Computed values

[r2SCAN+rVV10] BuPO3H2 adsorbed on Ru(0001), with a full layer of H in fcc hollows, undissociated, 0.63 molecules/nm²: shortest O_ads–Ru_surf bond distance = 2.77 angstrom, largest P-O bond length change, adsorbed minus free molecule = -0.014 angstrom